{"formula": "hexagonal ordered Ga0.5Al0.5Te", "sg": "P-6m2", "xc": "r2SCAN + SOC", "spin splitting ΔE_VB [meV]": 0.00, "conduction-band spin splitting Δ_c [meV]": 23, "conduction-band spin-splitting constant α [eV Å]": 0.55}
{"formula": "rhombohedral InZn2CsCl8", "sg": "R-3", "xc": "r2SCAN + SOC", "spin splitting ΔE_VB [meV]": 0.00, "coefficient α of the SOC-induced valence-band spin splitting [eV Å]": 0.00, "conduction-band spin splitting Δ_c [meV]": 0.00, "conduction-band spin-splitting constant α [eV Å]": 0.00}
{"formula": "tetragonal Sr4SbSe2Cl", "sg": "I4/mmm", "xc": "r2SCAN + SOC", "spin splitting ΔE_VB [meV]": 0.00, "coefficient α of the SOC-induced valence-band spin splitting [eV Å]": 0.00, "conduction-band spin splitting Δ_c [meV]": 0.00, "conduction-band spin-splitting constant α [eV Å]": 0.00}
{"formula": "SrSnSe2", "sg": "Pmc21", "xc": "r2SCAN + SOC", "spin splitting ΔE_VB [meV]": 35, "coefficient α of the SOC-induced valence-band spin splitting [eV Å]": 0.61, "conduction-band spin splitting Δ_c [meV]": 42, "conduction-band spin-splitting constant α [eV Å]": 0.98}
{"formula": "monoclinic CaO2 (calcium dioxide)", "sg": "C2/c", "xc": "r2SCAN + SOC", "spin splitting ΔE_VB [meV]": 0.00, "coefficient α of the SOC-induced valence-band spin splitting [eV Å]": 0.00, "conduction-band spin splitting Δ_c [meV]": 0.00, "conduction-band spin-splitting constant α [eV Å]": 0.00}
{"formula": "cubic AlCoNbLi", "sg": "F-43m", "xc": "r2SCAN + SOC", "spin splitting ΔE_VB [meV]": 71, "conduction-band spin splitting Δ_c [meV]": 0.00}
{"formula": "trigonal WSnZnO6", "sg": "P-31c", "xc": "r2SCAN + SOC", "spin splitting ΔE_VB [meV]": 0.00, "coefficient α of the SOC-induced valence-band spin splitting [eV Å]": 0.00, "conduction-band spin splitting Δ_c [meV]": 0.00, "conduction-band spin-splitting constant α [eV Å]": 0.00}
{"formula": "K2CeSc2Se6", "sg": "C2/m", "xc": "r2SCAN + SOC", "spin splitting ΔE_VB [meV]": 0.00, "coefficient α of the SOC-induced valence-band spin splitting [eV Å]": 0.00, "conduction-band spin splitting Δ_c [meV]": 0.00, "conduction-band spin-splitting constant α [eV Å]": 0.00}
{"formula": "tetragonal KRbCl2F8", "sg": "I-4", "xc": "r2SCAN + SOC", "spin splitting ΔE_VB [meV]": 0.00, "conduction-band spin splitting Δ_c [meV]": 2}
{"formula": "tetragonal NbLaNaKO5", "sg": "P4/nmm", "xc": "r2SCAN + SOC", "spin splitting ΔE_VB [meV]": 0.00, "coefficient α of the SOC-induced valence-band spin splitting [eV Å]": 0.00, "conduction-band spin splitting Δ_c [meV]": 0.00, "conduction-band spin-splitting constant α [eV Å]": 0.00}
{"formula": "rhombohedral CdNa3Cs3Br8", "sg": "R-3m", "xc": "r2SCAN + SOC", "spin splitting ΔE_VB [meV]": 0.00, "coefficient α of the SOC-induced valence-band spin splitting [eV Å]": 0.00, "conduction-band spin splitting Δ_c [meV]": 0.00, "conduction-band spin-splitting constant α [eV Å]": 0.00}
{"formula": "monoclinic KS2AtO8", "sg": "C2/m", "xc": "r2SCAN + SOC", "spin splitting ΔE_VB [meV]": 0.00, "coefficient α of the SOC-induced valence-band spin splitting [eV Å]": 0.00, "conduction-band spin splitting Δ_c [meV]": 0.00, "conduction-band spin-splitting constant α [eV Å]": 0.00}
{"formula": "rhombohedral Pb2LiNaCl6", "sg": "R3", "xc": "r2SCAN + SOC", "spin splitting ΔE_VB [meV]": 9, "coefficient α of the SOC-induced valence-band spin splitting [eV Å]": 0.12, "conduction-band spin splitting Δ_c [meV]": 190, "conduction-band spin-splitting constant α [eV Å]": 0.83}
{"formula": "rhombohedral PaCsN2", "sg": "R-3m", "xc": "r2SCAN + SOC", "spin splitting ΔE_VB [meV]": 0.00, "coefficient α of the SOC-induced valence-band spin splitting [eV Å]": 0.00, "conduction-band spin splitting Δ_c [meV]": 0.00, "conduction-band spin-splitting constant α [eV Å]": 0.00}
{"formula": "monoclinic KZnBr3·2H2O", "sg": "P21/c", "xc": "r2SCAN + SOC", "spin splitting ΔE_VB [meV]": 0.00, "coefficient α of the SOC-induced valence-band spin splitting [eV Å]": 0.00, "conduction-band spin splitting Δ_c [meV]": 0.00, "conduction-band spin-splitting constant α [eV Å]": 0.00}
{"formula": "monoclinic ZrPbRb2Se4", "sg": "P2/m", "xc": "r2SCAN + SOC", "spin splitting ΔE_VB [meV]": 0.00, "coefficient α of the SOC-induced valence-band spin splitting [eV Å]": 0.00, "conduction-band spin splitting Δ_c [meV]": 0.00, "conduction-band spin-splitting constant α [eV Å]": 0.00}
{"formula": "orthorhombic MgNa2Br4", "sg": "Cmmm", "xc": "r2SCAN + SOC", "spin splitting ΔE_VB [meV]": 0.00, "coefficient α of the SOC-induced valence-band spin splitting [eV Å]": 0.00, "conduction-band spin splitting Δ_c [meV]": 0.00, "conduction-band spin-splitting constant α [eV Å]": 0.00}
{"formula": "orthorhombic BaK5H7", "sg": "Cmcm", "xc": "r2SCAN + SOC", "spin splitting ΔE_VB [meV]": 0.00, "coefficient α of the SOC-induced valence-band spin splitting [eV Å]": 0.00, "conduction-band spin splitting Δ_c [meV]": 0.00, "conduction-band spin-splitting constant α [eV Å]": 0.00}
{"formula": "triclinic SrSbF7", "sg": "P-1", "xc": "r2SCAN + SOC", "spin splitting ΔE_VB [meV]": 0.00, "coefficient α of the SOC-induced valence-band spin splitting [eV Å]": 0.00, "conduction-band spin splitting Δ_c [meV]": 0.00, "conduction-band spin-splitting constant α [eV Å]": 0.00}
{"formula": "monoclinic ScLaRb2Se4", "sg": "P2/m", "xc": "r2SCAN + SOC", "spin splitting ΔE_VB [meV]": 0.00, "coefficient α of the SOC-induced valence-band spin splitting [eV Å]": 0.00, "conduction-band spin splitting Δ_c [meV]": 0.00, "conduction-band spin-splitting constant α [eV Å]": 0.00}
{"formula": "monoclinic Ba2YB2O6Cl", "sg": "P21/m", "xc": "r2SCAN + SOC", "spin splitting ΔE_VB [meV]": 0.00, "coefficient α of the SOC-induced valence-band spin splitting [eV Å]": 0.00, "conduction-band spin splitting Δ_c [meV]": 0.00, "conduction-band spin-splitting constant α [eV Å]": 0.00}
{"formula": "monoclinic H4OF2", "sg": "P21/c", "xc": "r2SCAN + SOC", "spin splitting ΔE_VB [meV]": 0.00, "coefficient α of the SOC-induced valence-band spin splitting [eV Å]": 0.00, "conduction-band spin splitting Δ_c [meV]": 0.00, "conduction-band spin-splitting constant α [eV Å]": 0.00}
{"formula": "rhombohedral Bi2GeS4", "sg": "R-3m", "xc": "r2SCAN + SOC", "spin splitting ΔE_VB [meV]": 0.00, "coefficient α of the SOC-induced valence-band spin splitting [eV Å]": 0.00, "conduction-band spin splitting Δ_c [meV]": 0.00, "conduction-band spin-splitting constant α [eV Å]": 0.00}
{"formula": "triclinic Hf3CeO8", "sg": "P-1", "xc": "r2SCAN + SOC", "spin splitting ΔE_VB [meV]": 0.00, "coefficient α of the SOC-induced valence-band spin splitting [eV Å]": 0.00, "conduction-band spin splitting Δ_c [meV]": 0.00, "conduction-band spin-splitting constant α [eV Å]": 0.00}